Simulation summary

According to DFT (PBEsol), the (110) surface of ordered Sn0.5Ge0.5 [F-43m] (H-terminated 6.6 Å slab) (remark: doubtful: it includes the strain energy of another functional's geometry) has a γ (relative to bulk and molecular H2) of 0.314 J/m².
At the DFT (PBE) level, the (100) surface of SnSi2Ge3 [I-4m2] (H-terminated 6.1 Å slab) (remark: doubtful: it includes the strain energy of another functional's geometry) shows a γ (relative to bulk and molecular H2) of 0.275 J/m².
According to revPBE, the (0001) surface of 4H-germanium (H-terminated 20.0 Å slab) (remark: doubtful: it includes the strain energy of another functional's geometry) has a γ (relative to bulk and molecular H2) of 0.260 J/m².
At the DFT-LDA level, the (110) surface of zinc-blende Si0.5Ge0.5 [F-43m] (H-terminated 9.9 Å slab) shows a γ (relative to bulk and molecular H2) of 0.190 J/m².